Calculated properties

When Ca2Zn2SiAs (P-6m2, no. 187) is calculated with PET-OMAD-S (machine-learned potential), the E_form is -0.6 eV per atom. When Ga5P2Sb3 (Imm2) is calculated with DFT (PBEsol), the E_form is -0.2 eV per atom.